DFT results

When Ti₃Ni₃PtP₄ [Cm] is calculated with r²SCAN, the mean distance from the P site to its first shell of neighbours is 2.543 Å.
When La₂C₂P₄ClF [Pm] is calculated with HSE06, the mean distance from the P site to its first shell of neighbours is 1.632 Å.
When C₁₈H₁₀Cl₂P₂O₄ [P2₁/c] is calculated with r2SCAN+D3(BJ), the mean distance from the P site to its first shell of neighbours is 1.768 Å.
We ran r²SCAN on Ba₂BiPO₂Te₃ [Cm] and found that its mean distance from the P site to its first shell of neighbours is 1.561 Å.
When C₁₈H₁₀Cl₂P₂ [P2₁/c] is calculated with HSE06+D3, the mean distance from the P site to its first shell of neighbours is 1.419 Å.
When C₄H₉P₇ [P2₁/m] (at the lattice parameters of C₄H₉As₇) is calculated with r2SCAN+D3(BJ) (remark: doubtful: the result may have an error that comes from the set-up or the analysis), the mean distance from the P site to its first shell of neighbours is 2.115 Å.
When InB₃P₄ [Cm] is calculated with r²SCAN, the mean distance from the P site to its first shell of neighbours is 1.872 Å.
We ran r²SCAN on W₂P₃ [C2/m] and found that its mean distance from the P site to its first shell of neighbours is 2.472 Å.